Computed values

* Y3Sn (space group P42/n): r2SCAN volume 31 Å³ per atom
* vanadium antimonate (space group Pnna): r²SCAN+rVV10 bulk modulus 88 GPa
* CaZn2Te3 (space group Cc): derived from AMSET without the carriers' screening of phonons (r²SCAN's bands fitted to HSE06's, with spin-orbit coupling), and from the phonons' Boltzmann equation (r²SCAN+rVV10) peak figure of merit with electrons at 900 K for the lattice scaled from 300 K 0.794
* Er2FeGa8 (space group P4/mmm): r2SCAN (remark: 4f moments left out) largest atomic moment 2.00 μB, magnetisation 0.00 T, size of the spin polarisation at Fermi level 0.00 %, lead of parallel spins over the best other order -169 meV per magnetic atom
* SrZnOSe (space group P63mc): strained cells' levels (r²SCAN, without spin-orbit coupling) holes' deformation potential 2.6 eV
* HfAl4C4 (space group P-3m1): r2SCAN mean ε2 of the transitions between bands from 800 to 2500 nm 3.5, mean absorption of a small sphere in water from 700 to 1350 nm 3.4 μm² per μm³, mean absorption of a small sphere in water from 400 to 700 nm 10.5 μm² per μm³
* Ca3MgAl8 (space group R3m): r2SCAN bulk modulus 62 GPa
* LuYO2(O2) (space group Cm), temperature: 300: Boltzmann equation in PET-MAD, on a structure that the potential relaxed and DFT didn't share of the lattice thermal conductivity that is tunnelling between modes at 300 K by the Boltzmann equation in a learned potential 1.29 %, share of the heat-carrying phonons' scattering that is by four-phonon collisions at 300 K by the Boltzmann equation in a learned potential 3.2 %, free path beyond which half of the heat is carried at 300 K by the Boltzmann equation in a learned potential 38.0 nm, lattice thermal conductivity along a at 300 K by the Boltzmann equation in a learned potential 14.33 W/(m K), lattice thermal conductivity along b at 300 K by the Boltzmann equation in a learned potential 13.73 W/(m K), lattice thermal conductivity along c at 300 K by the Boltzmann equation in a learned potential 9.92 W/(m K)
* magnesium orthovanadate (space group Cmce): r²SCAN+U shear modulus 71 GPa, Young's modulus 178 GPa
* Ca5Ga2As6 (space group Pbam): Boltzmann equation in r²SCAN+rVV10 share of the lattice thermal conductivity that is tunnelling between modes at 300 K by the Boltzmann equation in r2SCAN 10.08 %, ratio of the best direction's lattice thermal conductivity to the worst's at 300 K by the Boltzmann equation in r2SCAN 1.91, lattice thermal conductivity in its worst direction at 300 K by the Boltzmann equation in r2SCAN 2.15 W/(m K), mean width of the phonons, as a share of their frequency, at 300 K by the Boltzmann equation in r2SCAN 1.43 %, mean lattice thermal conductivity in r2SCAN with dispersion forces at 300 K 2.85 W/(m K)
* ZrTa2N4 (space group C2/m): r2SCAN density 9.83 g/cm³, cohesive energy 7.25 eV/atom, states at Fermi level 0.35 per eV per atom
* BaIn4Se7 (space group Pc): r²SCAN+rVV10 formation energy -1.0 eV per atom
* Pr2MgNi2 (space group P4/mbm): r²SCAN, from the Fermi surface mean plasma frequency 3.20 eV
* (21-32) ScHf3 surface (space group P63/mmc): r2SCAN surface energy 2.0 J/m²
* Sr3MgTa2O9 (space group P-3m1): DD-r²SCANH with spin-orbit coupling computed band gap 5.8 eV
* CaSnN2 (space group Pna21), (100) surface: r2SCAN surface energy 1.3 J/m²